We ran r2SCAN+rVV10 on Im-3m Na(110) on P2/c GdTaO4(001) (remark: this method failed a lab check: work of separation) and found that its work of separation is 0.57 J/m².
We ran r2SCAN+rVV10 on BaMg2Bi2 (0001) (P-3m1) on top of ZrO2 (001) (P4_2/nmc) and found that its work of separation is 0.88 J/m², its shortest distance across is 2.00 Å and its interface dipole is 0.08 eV.
When V5Si3 (100) (I4/mcm) on top of Cu15Si4 (100) (I-43d) is calculated with r2SCAN+rVV10, the work of separation is 3.96 J/m², the shortest distance across is 2.23 Å and the contact potential is -0.97 eV.
We ran r2SCAN+rVV10 on Cs2TeBr6 (100) (Fm-3m) on top of PtS (101) (P4_2/mmc) and found that its work of separation is 0.38 J/m², its shortest distance across is 2.58 Å and its interface dipole is -2.01 eV.
We ran r2SCAN+rVV10 on an Al (111) coating on Al2O3 (11−20) (corundum structure) (remark: this method failed a lab check: a work of adhesion's change between two substrates) and found that its work of separation is 1.07 J/m², its work of adhesion (at most twice the metal's surface energy) is 1.07 J/m² and its contact angle is 88 degrees. When Al on Al2O3 is measured, the work of adhesion is 0.95 J/m² (liquid metal, at metal's melting point).
When In4Sn3O12 (01-1) (P-1) on top of HfO2 (111) (Fm-3m) is calculated with r2SCAN+rVV10, the work of separation is 2.34 J/m², the shortest distance across is 2.04 Å and the interface dipole is -0.20 eV.
When AuSn (0001) (P6_3/mmc) on top of GdScO3 (110) (Pnma) is calculated with r2SCAN+rVV10 (remark: this method failed a lab check: work of separation), the work of separation is 0.93 J/m².
When R-3m RbTmO2(0001) on R-3m BaSiF6(11-20) is calculated with r2SCAN+rVV10, the work of separation is 0.21 J/m², the shortest distance across is 2.90 Å and the interface dipole is -0.12 eV.